Computed values

single Cu atom on free-standing graphene with a six-atom hole (one ring)
functional: HSE06+rVV10 on r²SCAN+rVV10 geometries
remark: the same calculation in r2SCAN+rVV10 missed its lab check
binding strength at the deepest site, measured from the isolated atom (positive if bound): 4.64 eV
energy change from an adatom on the pristine sheet to the most stable site: -4.38 eV

Cu (Fm-3m), complex of an interstitial B atom and a substitutional Cl_Cu defect, 108-site cell, 3.39 Å separation, no common host neighbours, B with 6 Cu neighbours
functional: DFT-r2SCAN
remark: not checked against measurements; the lone B has another site of nearly the same energy
Eb (positive if bound): 0.144 eV

Pb (single atom) / free-standing pristine 1L GaSe
functional: rev-vdW-DF2 on r²SCAN+rVV10 geometries
remark: the same calculation in r2SCAN+rVV10 missed its lab check
binding strength at the deepest site, measured from the isolated atom (positive if bound): 0.86 eV

one Zn atom on free-standing monolayer 1H-MoSe2 with a vacancy of one Mo and all its six Se neighbours
functional: rev-vdW-DF2 on r²SCAN+rVV10 geometries
remark: the same calculation in r2SCAN+rVV10 missed its lab check; the empty opening is metastable
binding strength at the deepest site, measured from the isolated atom (positive if bound): 2.89 eV
energy change from an adatom on the pristine sheet to the most stable site: -2.74 eV

one Al atom on free-standing monolayer h-BN with a six-atom hole (one ring) whose 6 rim atoms each carry one H
functional: rev-vdW-DF2 on r²SCAN+rVV10 geometries
remark: the same calculation in r2SCAN+rVV10 missed its lab check
binding strength at the deepest site, measured from the isolated atom (positive if bound): 0.65 eV
ΔETS for atom permeation, referenced to the gas-phase atom: 0.40 eV
energy change from an adatom on the pristine sheet to the most stable site: -0.33 eV
saddle-point energy for permeation through the sheet, relative to an adatom on the pristine sheet: 0.72 eV

single Ta atom on freestanding pristine monolayer 1H-MoS2
functional: RPBE on r²SCAN+rVV10 geometries
remark: the same calculation in r2SCAN+rVV10 missed its lab check; a lower state that displaces an atom of the sheet isn't counted
binding strength at the deepest site, measured from the isolated atom (positive if bound): 2.53 eV

one In atom on suspended single-layer 1T-ZrS2 with a closest-spaced pair of V_S, one per face
functional: rev-vdW-DF2 on r²SCAN+rVV10 geometries
remark: the same calculation in r2SCAN+rVV10 missed its lab check; the empty opening is metastable
binding strength at the deepest site, measured from the isolated atom (positive if bound): 2.24 eV
ΔETS for atom permeation, referenced to the gas-phase atom: -0.89 eV
energy change from an adatom on the pristine sheet to the most stable site: 0.25 eV
saddle-point energy for permeation through the sheet, relative to an adatom on the pristine sheet: 1.59 eV

single Ni atom on free-standing graphene with a four-atom hole made by removing one C and the three atoms bonded to it, whose 6 rim atoms each carry one H
functional: r²SCAN+rVV10
remark: this method missed its lab check
binding strength at the deepest site, measured from the isolated atom (positive if bound): 2.29 eV
ΔETS for atom permeation, referenced to the gas-phase atom: -1.73 eV
lowest-energy-site energy with respect to bulk nickel: 2.55 eV
energy relative to bulk Ni at the transition state for passing through: 3.12 eV
energy change from an adatom on the pristine sheet to the most stable site: -1.10 eV
saddle-point energy for permeation through the sheet, relative to an adatom on the pristine sheet: -0.54 eV

one K atom on suspended single-layer 1H-WSe2 with a pair of neighbouring V_Se in the upper face
functional: HSE06+rVV10 on r²SCAN+rVV10 geometries
remark: the same calculation in r2SCAN+rVV10 missed its lab check
binding strength at the deepest site, measured from the isolated atom (positive if bound): 2.50 eV
ΔETS for atom permeation, referenced to the gas-phase atom: 5.43 eV
energy change from an adatom on the pristine sheet to the most stable site: -1.35 eV
saddle-point energy for permeation through the sheet, relative to an adatom on the pristine sheet: 6.57 eV

isolated V atom on a suspended pristine 1T-HfSe2 monolayer
functional: HSE06+rVV10 on r²SCAN+rVV10 geometries
remark: the same calculation in r2SCAN+rVV10 missed its lab check; may not be converged
binding strength at the deepest site, measured from the isolated atom (positive if bound): 2.70 eV
ΔETS for atom permeation, referenced to the gas-phase atom: -0.32 eV

individual Ca atom on substrate-free graphene with an isolated C monovacancy
functional: HSE06+rVV10 on r²SCAN+rVV10 geometries
remark: the same calculation in r2SCAN+rVV10 missed its lab check
binding strength at the deepest site, measured from the isolated atom (positive if bound): 3.52 eV
ΔETS for atom permeation, referenced to the gas-phase atom: 2.79 eV
energy change from an adatom on the pristine sheet to the most stable site: -2.62 eV
saddle-point energy for permeation through the sheet, relative to an adatom on the pristine sheet: 3.69 eV

Sb/1H-WS2 free-standing monolayer with a four-S vacancy cluster made of two adjacent empty columns (one Sb atom)
functional: rev-vdW-DF2 on r²SCAN+rVV10 geometries
remark: the same calculation in r2SCAN+rVV10 missed its lab check
binding strength at the deepest site, measured from the isolated atom (positive if bound): 3.22 eV
ΔETS for atom permeation, referenced to the gas-phase atom: 0.70 eV
energy change from an adatom on the pristine sheet to the most stable site: -2.93 eV
saddle-point energy for permeation through the sheet, relative to an adatom on the pristine sheet: 0.99 eV

one tin atom on free-standing monolayer 1H-MoS2 with one molybdenum vacancy
functional: r²SCAN+rVV10
remark: this method missed its lab check
binding strength at the deepest site, measured from the isolated atom (positive if bound): 5.73 eV
ΔETS for atom permeation, referenced to the gas-phase atom: -3.68 eV
lowest-energy-site energy with respect to bulk tin: -2.34 eV
energy relative to bulk Sn at the transition state for passing through: -0.29 eV
energy change from an adatom on the pristine sheet to the most stable site: -4.54 eV
saddle-point energy for permeation through the sheet, relative to an adatom on the pristine sheet: -2.50 eV

one hafnium atom on free-standing monolayer 1H-WSe2 with one tungsten vacancy
functional: r²SCAN+rVV10
remark: this method missed its lab check
binding strength at the deepest site, measured from the isolated atom (positive if bound): 13.21 eV
lowest-energy-site energy with respect to bulk hafnium: -6.52 eV
energy change from an adatom on the pristine sheet to the most stable site: -11.43 eV

Zr adatom on a free-standing 1H-WS2 monolayer with a V_S2 column vacancy (top and bottom S of the same column missing)
functional: RPBE on r²SCAN+rVV10 geometries
remark: the same calculation in r2SCAN+rVV10 missed its lab check
binding strength at the deepest site, measured from the isolated atom (positive if bound): 5.04 eV
ΔETS for atom permeation, referenced to the gas-phase atom: 0.24 eV
energy change from an adatom on the pristine sheet to the most stable site: -3.28 eV
saddle-point energy for permeation through the sheet, relative to an adatom on the pristine sheet: 2.00 eV

Mn single atom on pristine 2D hexagonal bilayer SiO2, free-standing
functional: HSE06+rVV10 on r²SCAN+rVV10 geometries
remark: the same calculation in r2SCAN+rVV10 missed its lab check
binding strength at the deepest site, measured from the isolated atom (positive if bound): 0.14 eV
ΔETS for atom permeation, referenced to the gas-phase atom: 1.05 eV

one Mn atom adsorbed on free-standing monolayer h-BN perforated by a six-atom (one-ring) hole
functional: RPBE on r²SCAN+rVV10 geometries
remark: the same calculation in r2SCAN+rVV10 missed its lab check
binding strength at the deepest site, measured from the isolated atom (positive if bound): 4.54 eV
energy change from an adatom on the pristine sheet to the most stable site: -4.61 eV

Al (Fm-3m), Co-O pair (Co on Al's site and interstitial O), 108-site supercell
functional: PBEsol on rescaled r²SCAN geometries
remark: not checked against measurements; takes r2SCAN's k-mesh correction, which is too large for this functional; too high if the lone guest has a lower state with a moment; may not be converged with the k-mesh
binding energy of the lowest-energy configuration found (positive = attractive): 0.058 eV

one Na atom adsorbed on 6% biaxially tensile-strained free-standing monolayer h-BN with a single B vacancy
functional: RPBE on r²SCAN+rVV10 geometries
remark: the same calculation in r2SCAN+rVV10 missed its lab check
binding strength at the deepest site, measured from the isolated atom (positive if bound): 3.71 eV
ΔETS for atom permeation, referenced to the gas-phase atom: -1.93 eV
energy change from an adatom on the pristine sheet to the most stable site: -3.74 eV
saddle-point energy for permeation through the sheet, relative to an adatom on the pristine sheet: -1.96 eV

Fe (single atom) / free-standing pristine 1L GaSe
functional: HSE06+rVV10 on r²SCAN+rVV10 geometries
remark: the same calculation in r2SCAN+rVV10 missed its lab check
binding strength at the deepest site, measured from the isolated atom (positive if bound): 1.95 eV
ΔETS for atom permeation, referenced to the gas-phase atom: -0.28 eV

one Pb atom on free-standing pristine monolayer 1T-SnS2
functional: RPBE on r²SCAN+rVV10 geometries
remark: the same calculation in r2SCAN+rVV10 missed its lab check; may not be converged
binding strength at the deepest site, measured from the isolated atom (positive if bound): 1.84 eV

one Re atom on free-standing pristine monolayer 1T-SnS2
functional: RPBE on r²SCAN+rVV10 geometries
remark: the same calculation in r2SCAN+rVV10 missed its lab check; may not be converged; a second code binds it more weakly
binding strength at the deepest site, measured from the isolated atom (positive if bound): 6.80 eV
ΔETS for atom permeation, referenced to the gas-phase atom: -2.92 eV

one Bi atom on free-standing graphene with a six-atom hole (one ring) whose 6 rim atoms are replaced by N
functional: rev-vdW-DF2 on r²SCAN+rVV10 geometries
remark: the same calculation in r2SCAN+rVV10 missed its lab check
binding strength at the deepest site, measured from the isolated atom (positive if bound): 4.41 eV
energy change from an adatom on the pristine sheet to the most stable site: -4.23 eV

one iron atom on free-standing monolayer 1H-MoS2 with one molybdenum vacancy
functional: HSE06+rVV10 on r²SCAN+rVV10 geometries
remark: the same calculation in r2SCAN+rVV10 missed its lab check
binding strength at the deepest site, measured from the isolated atom (positive if bound): 7.97 eV
energy change from an adatom on the pristine sheet to the most stable site: -6.93 eV

Co adatom on a free-standing h-BN monolayer with a 21.8° 5-7 grain boundary with B-B bonds
functional: rev-vdW-DF2 on r²SCAN+rVV10 geometries
remark: the same calculation in r2SCAN+rVV10 missed its lab check
binding strength at the deepest site, measured from the isolated atom (positive if bound): 1.24 eV
ΔETS for atom permeation, referenced to the gas-phase atom: -0.17 eV
energy change from an adatom on the pristine sheet to the most stable site: -0.68 eV
saddle-point energy for permeation through the sheet, relative to an adatom on the pristine sheet: 0.39 eV

Pb on free-standing graphene with a 21.8° tilt GB (5-7 defects)
functional: r²SCAN+rVV10
remark: this method missed its lab check
binding strength at the deepest site, measured from the isolated atom (positive if bound): 0.81 eV
ΔETS for atom permeation, referenced to the gas-phase atom: 8.99 eV
lowest-energy-site energy with respect to bulk lead: 2.30 eV
energy relative to bulk Pb at the transition state for passing through: 12.09 eV
energy change from an adatom on the pristine sheet to the most stable site: -0.33 eV
saddle-point energy for permeation through the sheet, relative to an adatom on the pristine sheet: 9.46 eV

one Pd atom on free-standing pristine monolayer 1H-MoS2
functional: rev-vdW-DF2 on r²SCAN+rVV10 geometries
remark: the same calculation in r2SCAN+rVV10 missed its lab check
binding strength at the deepest site, measured from the isolated atom (positive if bound): 2.34 eV

single Ga atom on freestanding pristine monolayer 1H-NbS2
functional: r²SCAN+rVV10 on rev-vdW-DF2 geometries
remark: this method missed its lab check; noisy, as this method makes the sheet falsely magnetic
binding strength at the deepest site, measured from the isolated atom (positive if bound): 3.22 eV
ΔETS for atom permeation, referenced to the gas-phase atom: 1.10 eV

Pd adatom on a free-standing 1T-ZrS2 monolayer containing a single top-layer S vacancy
functional: r²SCAN+rVV10
remark: this method missed its lab check
binding strength at the deepest site, measured from the isolated atom (positive if bound): 4.75 eV
ΔETS for atom permeation, referenced to the gas-phase atom: -2.66 eV
lowest-energy-site energy with respect to bulk palladium: -0.31 eV
energy relative to bulk Pd at the transition state for passing through: 1.78 eV
energy change from an adatom on the pristine sheet to the most stable site: -0.80 eV
saddle-point energy for permeation through the sheet, relative to an adatom on the pristine sheet: 1.29 eV

Cr on free-standing graphene with a 21.8° tilt GB (5-7 defects)
functional: rev-vdW-DF2 on r²SCAN+rVV10 geometries
remark: the same calculation in r2SCAN+rVV10 missed its lab check
binding strength at the deepest site, measured from the isolated atom (positive if bound): 0.78 eV
ΔETS for atom permeation, referenced to the gas-phase atom: 3.63 eV
energy change from an adatom on the pristine sheet to the most stable site: -0.37 eV
saddle-point energy for permeation through the sheet, relative to an adatom on the pristine sheet: 4.04 eV

Ni adatom on free-standing single-layer 1H-MoS2 under 4% biaxial tensile strain, with one S vacancy in the top face and one in the bottom face as close as possible
functional: HSE06+rVV10 on r²SCAN+rVV10 geometries
remark: the same calculation in r2SCAN+rVV10 missed its lab check
binding strength at the deepest site, measured from the isolated atom (positive if bound): 3.70 eV
ΔETS for atom permeation, referenced to the gas-phase atom: -3.39 eV
energy change from an adatom on the pristine sheet to the most stable site: -1.25 eV
saddle-point energy for permeation through the sheet, relative to an adatom on the pristine sheet: -0.93 eV

one K atom adsorbed on freestanding graphene with an SW defect
functional: HSE06+rVV10 on r²SCAN+rVV10 geometries
remark: the same calculation in r2SCAN+rVV10 missed its lab check
binding strength at the deepest site, measured from the isolated atom (positive if bound): 1.71 eV
ΔETS for atom permeation, referenced to the gas-phase atom: 10.64 eV
energy change from an adatom on the pristine sheet to the most stable site: -0.37 eV
saddle-point energy for permeation through the sheet, relative to an adatom on the pristine sheet: 11.98 eV